DFT results

## IrRe<sub>4</sub>W<sub>2</sub> (Cmcm, No. 63)
DFT (r2SCAN) results
density: 20.67 g/cm³
energy above competing phases: 163 meV/atom
cohesive energy: 7.58 eV/atom
states at Fermi level: 0.95 per eV per atom